Formula	Symmetry	Case	Method	Remark	Result
BPSG dielectric containing three boron and two phosphorus atoms per 14 silicon atoms (represented by Si28B6P4O75)	-	reaction P-O + H2S → P-SH + H-O of one molecule with one P-O bond, for cleavage of one typical 1.59 Å bond between the P under attack (bound to 4 O) and the departing O (bound to 1 P and 1 Si, bond angle 129°)	PBE0-D3(BJ) on r²SCAN+rVV10 geometries	the same calculation in r2SCAN+rVV10 missed its lab check on reaction energies; the glass is a bond-switching model	ΔEr with respect to the isolated gas molecule and the empty glass host (exothermic if < 0) 0.61 eV
V_N defect in the interface region of HfO2 on GaN(0001)	-	d = 1.5 Å from interface 1 into GaN, (0001) Ga-face of GaN abutting HfO2, NN: 4 Ga	HSE06	one site in one model; one charge is only metastable; not converged with the cell's size; this method missed its lab check	(-1/-3) charge transition level above the a-HfO2 VBM 4.85 eV; (-1/-3) charge transition level below the CBM of amorphous HfO2 0.70 eV; thermodynamic charge transition level ε(-2/-3) referenced to the GaN valence band maximum 3.75 eV; (-2/-3) charge transition level below the CBM of GaN -0.54 eV; (-2/-3) charge transition level above the a-HfO2 VBM 4.82 eV; (-2/-3) charge transition level below the CBM of amorphous HfO2 0.74 eV
interstitially incorporated O close to where the SiO2 film meets the 4H-SiC(11-20) substrate	-	on the a-SiO2 side, 0.0 Å from interface 1, bonds to Si: 3 at charge +2, 2 at charge -2	HSE06	one site in one model; a metastable level; the defect moves or rebonds away from this site; this method missed its lab check	thermodynamic transition level ε(-1/-2) relative to the 4H-SiC valence band maximum 1.93 eV; depth of the -1/-2 charge transition level below the conduction band edge of 4H-SiC 1.21 eV; (-1/-2) charge transition level above the a-SiO2 VBM 4.34 eV; (-1/-2) charge transition level below the CBM of amorphous SiO2 3.13 eV
Ru (elemental ruthenium)	#225	under uniaxial strain perpendicular to (110), in-plane lattice parameters fixed	r2SCAN	run without spin, though a magnetic state lies lower at the highest stress; past the first instability in r2SCAN	Cauchy stress at 24% tensile strain 53.4 GPa; Cauchy stress at 27% tensile strain 52.0 GPa
a-InGaO (In:Ga = 3:1)	-	In atom (bonded to 5 O at 2.00 to 2.23 Å), quenched, defect-free, sample ID 6	r²SCAN with semicore states	such values missed their lab check, which had only other elements; a learned potential made the glass	¹¹⁵In NMR quadrupolar coupling parameter C_Q 256 MHz
hexagonal lanthanum sesquioxide	#164	Cr_La center, charge 0, spin 3/2, about Cs symmetry, nucleus: O with 1 Cr at 1.94 Å and 3 La at 2.47 to 2.54 Å, 1.94 Å from the atom with the most spin	HSE06	-	oxygen-17 hyperfine interaction tensor eigenvalue closest to zero -1.97 MHz; ¹⁷O A-tensor eigenvalue of intermediate magnitude -8.23 MHz; principal component of A(¹⁷O) with the largest absolute value -10.2 MHz; core correction A1c to the ¹⁷O Fermi-contact hyperfine coupling 0.56 MHz
monoclinic zirconium(IV) oxide	#14	Mn_Zr center, total magnetic moment 1 μB for q = +2 and 2 μB for q = +1	HSE06	the spin is unsure; may be a broken-symmetry spin state; such values missed their lab check	emission FWHM at 0 K for electron capture in charge state +2 0.48 eV
Hf_Al point defect close to the interface of amorphous HfO2 on amorphous Al2O3	-	1.1 Å into the amorphous Al2O3 from interface 1, at a site bonded to 5 O, Fermi level at the VBM of amorphous HfO2, against hcp Hf and fcc Al	r2SCAN	one site in one model; not converged with the cell's size; not checked against measurements	formation energy for a defect charge of -1 4.52 eV
association complex formed by TiH2Br2 and AlH3 in the gas phase before they exchange ligands to yield TiH3Br and AlH2Br	-	singlet spin state	ωB97X-D3(BJ)	-	S − S(separated reactants) at 298 K and 1 bar -145.6 J/(mol K); titanium–aluminum interatomic distance for the additional bond joining the reactants 2.72 angstrom; order of the additional titanium-aluminum bond between the two reacting species from Mayer analysis 0.47; hydrogen–aluminum interatomic distance for the additional bond joining the reactants 1.72 angstrom; order of the additional hydrogen-aluminum bond between the two reacting species from Mayer analysis 0.47; net charge of the first reactant fragment from Hirshfeld population analysis -0.03 e
amorphous GeO2	-	one N2 molecule, at one cell's lowest site, centred 3.22 Å from the nearest atom of the undisturbed glass, closest contact N to O 3.02 Å	PBE0-D3(BJ) on r²SCAN+rVV10 geometries	not checked against measurements; a learned potential made the glass	E_sol (vs. free gas, < 0 if bound) -0.31 eV
amorphous Al2O3 with an orthorhombic Hf0.5Zr0.5O2(100) overlayer	-	O vacancy (charge 0; at the interface; nearest its centre are Hf at 2.1 Å, Al at 2.2 Å and Zr at 2.2 Å) in a stack	PBEsol on HSE06 geometries	atoms' shifts narrowly missed their lab check; one small model of the interface; the alloy is an ordered stand-in	defect-induced initial-state Hf 4f core-level shift for one atom 2.1 Å from the defect center -0.23 eV; defect-induced initial-state Al 2p core-level shift for one atom 2.2 Å from the defect center -0.01 eV; defect-induced initial-state Zr 3d core-level shift for one atom 2.2 Å from the defect center -0.34 eV; defect-induced initial-state Al 2p core-level shift for one atom 2.3 Å from the defect center 0.10 eV; defect-induced initial-state O 1s core-level shift for one atom 2.4 Å from the defect center 0.19 eV; defect-induced initial-state O 1s core-level shift for one atom 2.5 Å from the defect center 0.15 eV
bare AlN(10-10)	-	C atom (bonded to O and Mo, and to N of the surface; C-O 1.29 Å, C-Mo 2.20 Å, C-surface N 1.44 Å) of intact adsorbed Mo(CO)6, coverage 1.08 per nm²	PBEsol ΔSCF on r²SCAN+rVV10 geometries	its lab check passed, but had no case like this; a bond of the surface opens; less sure, as electrons probably drifted into a level that the hole pulls down	C 1s binding energy (referenced to the vacuum level of the adsorbate-free surface, calibrated to one measured line) 291.25 eV
Ta2N	P-31m	Mg migration by the vacancy mechanism, on Ta's site, paired with a vacancy of Ta, rich limits set by the pure elements or spontaneous vacancies, ignoring other compounds	RPBE on r²SCAN geometries	the same calculation in r2SCAN missed its lab check; diffusion in real samples may be far faster	Ta-rich activation energy for diffusion via equilibrium vacancies 5.84 eV; N-rich activation energy for diffusion via equilibrium vacancies 4.66 eV
an α-In2Se3-type monolayer of AlGaSeTe2 (Te-Al-Se-Ga-Te from the bottom)	-	the polar form is the one with its fourfold metal below, in a form with sixfold metals and the middle anion centred (AbCaB), on its own relaxed lattice	PBEsol	not checked against measurements; the gap closes away from the polar form, so it's sensitive to the k-mesh; the polar form is unstable	ΔE_tot w.r.t. the polar polymorph 127.17 meV per 5-atom cell
amorphous In-Ga-Zn oxide (In:Ga:Zn = 5:1:3)	-	O atom (bonded to 3 In; 2.87 Å from the defect) at an O vacancy holding one H (charge +1; as H on metal; the missing O was bonded to 2 In and 2 Zn; nearest metals In at 1.9 Å, Zn at 2.0 Å, Zn at 2.4 Å, In at 2.6 Å and Ga at 3.5 Å)	LAK on r²SCAN geometries	such values missed their lab check; a learned potential made the glass	C_Q (e²qQ/h) of ¹⁷O 4.67 MHz
gaseous LiF	-	name: lithium fluoride	binary-encounter-Bethe (BEB) theory on G0W0 levels//ωB97X-D3(BJ)	this method missed its lab check	peak value of the total electron ionisation cross-section Q_ion 3.27 Å²
dimerized Si0.5Ge0.5(100)-(2×1) with all dimer atoms singly capped by fluorine	-	etch step (*GeF)(*Si)2SiF + HF(g) → (*Si)2SiF2 + *GeHF (HF breaking the Si-Ge dimer bond), target Si bound before the step to F at 1.60 Å, Ge at 2.47 Å and two Si neighbours at 2.35 and 2.36 Å, 2.47 Å bond severed, in-plane cell area 1.22 nm²	r²SCAN+rVV10	not checked against measurements; one random arrangement of the alloy	adsorption energy E_ads before reaction (negative = exothermic) -0.59 eV
interstitial H in amorphous In-Sn oxide (In:Sn = 1:1)	-	mean over sites	HISS	a learned potential made the glass; not checked against measurements; in r2SCAN it would probably ionise first at some sites; a larger cell would probably lower r2SCAN's barrier at some sites	easiest single-hop barrier for hydrogen migration among the metal cations, charge state -1 0.89 eV
aqueous cleavage of the Si-N bond of Si(OSi(OH)3)(OH)2-NHSiH3 (a cluster model of nitride with silica on it) by H3PO4 with H3O⁺	-	microsolvated by 3 additional H2O, c(preassociated etchant) = 1 mol/L, associative path	PBE0-D3(BJ)/SMD//B3LYP-D4	this method missed its lab check; ωB97M-V's Si-N barriers are far below those from measured etch rates	Gibbs energy of activation at 25 °C taken as the largest increase from the reactants or any preceding minimum 21.4 kJ/mol; log10(k_Eyring/s⁻¹) per bond at 25 °C with 1 mol/L pre-associated etchant 9.0
amorphous indium gallium zinc oxide with an atomic ratio of In:Ga:Zn = 1:4:1	-	O atom (bonded to 3 Ga at 1.83 to 1.96 Å), quenched, defect-free, sample ID 4	r²SCAN with semicore states	such values missed their lab check; a learned potential made the glass	C_Q (e²qQ/h) of ¹⁷O 6.48 MHz
beta-Si3N4	P63/m	P on Si's site next to Ti on Si's site, in its lowest form at each charge	DD-r²SCAN	not checked against measurements	relaxation volume in charge state +1 with the Fermi level at the valence band maximum 3.6 Å^3; V_rel (q = +1, EF = CBM) 5.9 Å^3; strain derivative of the defect formation energy, dE_f/dε, for biaxial tension in the (001) plane, q = +1, EF at the VBM -38 meV/%; lowest slope of formation energy vs. tensile strain among defect orientations, uniaxial stress along [100], charge +1, Fermi level at the valence band maximum -32 meV/%; max ∂E_form/∂ε for [100] uniaxial stress, tension positive, maximum taken over orientations, charge state q = +1, εF = VBM 4 meV/%
a-GaZnO (Ga:Zn = 1:5)	-	O atom (neighbours Zn at 1.87 Å (which has 4 O), Ga at 1.87 Å (3 O), Zn at 1.91 Å (4 O); 2.42 Å from the defect) at an O vacancy (charge 0; the missing O was bonded to 1 Ga and 3 Zn; nearest metals Ga at 1.5 Å, Zn at 1.6 Å, Zn at 2.7 Å, Zn at 2.8 Å and Zn at 3.1 Å)	LAK ΔSCF on r²SCAN geometries	not checked against measurements; a learned potential made the glass	XPS chemical shift ΔEb of the O 1s level relative to its mean in the defect-free film -0.31 eV
pristine (001) facet of C54-type TiSi2	-	surface Ti atom (bonded to 8 Si, and to Cl and Mo of the adsorbate; 0.1 Å above the adsorbate-free surface's top heavy atom) beside reacted MoOCl4 (split into Cl2Mo (on Si and Ti), O (on Si and Ti) and 2 × Cl (on Ti)), 0.64 nm⁻² coverage	r²SCAN ΔSCF on r²SCAN+rVV10 geometries	its lab check passed, but had no case like this; the thin slab distorts; the surface is metastable, as it has a lower form; other products may be lower	Ti 2p3/2 CLS relative to the substrate component 0.70 eV; Ti 2p3/2 core-level shift excluding final-state screening, relative to the same line of the substrate 0.99 eV; relaxation contribution to the Ti 2p3/2 chemical shift with respect to the substrate peak -0.29 eV
O-covered W(110) (0.50 ML, threefold sites, 2×1)	-	Cl atom (in Cl3Hf; bonded to Hf, and to W of the surface) of the adsorbed product of the step HfCl4 → HfCl3* + Cl*, 0.88 nm⁻² coverage	RPBE ΔSCF on r²SCAN+rVV10 geometries	not checked against measurements; the product may have lower forms	Cl 2p3/2 binding energy shift relative to Cl bonded to Hf in gas-phase HfCl4 (work function of the adsorbate-free surface added) -1.87 eV